First-principles data

HSE06 + SOC gives an In$_{0.75}$Ga$_{0.25}$As$_{0.5625}$P$_{0.4375}$/In$_{0.3125}$Al$_{0.6875}$As$_{0.875}$P$_{0.125}$ heterostructure, (001) orientation, at the in-plane lattice constant of InP a hole barrier from the first layer into the second of 0.141 eV and a computed first layer's gap of 0.894 eV.